1. clean Co(0001) vs. amorphous SiO2 with 4.1 OH/nm², initial uptake of MoCl5 after the inhibitor 3-hexyne (100 Pa; a full layer wherever it stays), precursor at 10 Pa: transition-state theory on r²SCAN+rVV10 (no better than guessing on published processes) (remark: this method missed its lab check on sticking probabilities; first steps on ideal surfaces, not a film's selectivity; one patch of a glass that a learned potential made; the limits are for a further step that takes 1 s or no time; the slab has a lower form; this approach missed its lab check on selectivity; uptake on Co(0001) is rough; uptake on SiO2 may be too low) lower limit of log_10[R_uptake(Co(0001))/R_uptake(SiO2)] at 400 °C -2.4, lower limit of log_10[R_uptake(Co(0001))/R_uptake(SiO2)] at 550 °C -4.5, upper limit of the common logarithm of the uptake rate on Co(0001) divided by that on SiO2, 400 °C 1.8, upper limit of the common logarithm of the uptake rate on Co(0001) divided by that on SiO2, 550 °C 2.2